DFT results

| crystal | space group | system | method | remark | substitution energy [eV] |
|---|---|---|---|---|---|
| ScAlO₃ perovskite | Pnma | Ba atom occupying a Sc lattice site (Ba_{Sc}), substitution level 1/8 | vdW-DF-cx | doubtful: it includes the strain energy of another functional's geometry | 6.13 |
| LiNbO3-type MgTiO₃ | R3c | Ge atom occupying a Mg lattice site (Ge_{Mg}), substitution level 1/8 | DFT-LDA | doubtful: it includes the strain energy of another functional's geometry | 4.64 |
| HfTaSnSe₆ | P3m1 | Bi atom occupying a Sn lattice site (Bi_{Sn}), substitution level 1/4 | r2SCAN+D3(BJ) | - | 1.19 |
| CuCdAlTe₃ | Cm | Mn atom occupying a Cu lattice site (Mn_{Cu}), substitution level 1/6 | PET-OMat-S (machine-learned potential) | - | 0.50 |
| Ba₂LaNbO₆ | R3̄ | Mo atom occupying a Nb lattice site (Mo_{Nb}), substitution level 1/4 | WC | doubtful: it includes the strain energy of another functional's geometry | 3.05 |
| La2BiS | R-3m | Sr substituting for La, 1 in 14 | MACE-MPA-0 (machine-learned potential) | - | 0.35 |
| Cd7Se2Te5 | R3m | Hg substituting for Cd (site 4 of 7), 1 in 21 | DFT (PBEsol) | - | 0.66 |
| FeCo₅ | P6̄2m | Cu atom occupying a Fe lattice site (Cu_{Fe}), substitution level 1/6 | DFT (PBEsol) | doubtful | 0.13 |